First-principles data

cobalt zinc antimonide (Co2Zn3Sb4) (C2/c) by r2SCAN+rVV10 => net moment 0.00 μB per atom
SbAsTe2Se (C2/m) by r2SCAN meta-GGA => electronic permittivity by r2SCAN 22.87
titanium tantalum nitride (Ti8Ta6N11) (R-3m) by r2SCAN meta-GGA => net moment 0.00 μB per atom
Cr2Se2IBr (Pm) by r2SCAN+rVV10 => bulk modulus 31 GPa
WIr3Si4 (Pmc21) by r2SCAN meta-GGA => volume 14.3 Å³ per atom
ZnTi2GeS6 (Pmn21), no spin by r2SCAN+rVV10 => calculated least direct gap 0.37 eV
NiAs-type MnSb (P63/mmc), (10-12) slab by r2SCAN meta-GGA => surface energy 0.70 J/m²
Mg4Si2O7(OH)2·H2O (Cm), (110) slab by r2SCAN+rVV10 => surface energy 0.81 J/m²
iron gold arsenide (Fe2AuAs) (Cm) by r2SCAN+rVV10 => energy of formation 0.01 eV per atom
Cr-Co-Ga compound CrCo6Ga (Fm-3m) by r2SCAN meta-GGA => largest atomic moment 3.04 μB, magnetisation 0.69 T, size of the spin polarisation at Fermi level 79 %, lead of parallel spins over the best other order -37.9 meV per magnetic atom
strontium thorium hydride (SrTh2H6) (P4/nmm) by r2SCAN meta-GGA => net moment 0.00 μB per atom
Mg4Mn3Ga3 (Pmna) by r2SCAN meta-GGA => volume 17.6 Å³ per atom
CoGe2S4 (C2) by r2SCAN meta-GGA => energy of formation -0.29 eV per atom
titanium boride (Ti3B) (Pnma) by r2SCAN meta-GGA => energy of formation -0.42 eV per atom
manganese nickel germanide (MnNiGe) (F-43m) by r2SCAN meta-GGA => bulk modulus 119 GPa
Ba3Sr4Hf6V2Sb2O17 (I4/mmm) by r2SCAN meta-GGA => net moment 0.00 μB per atom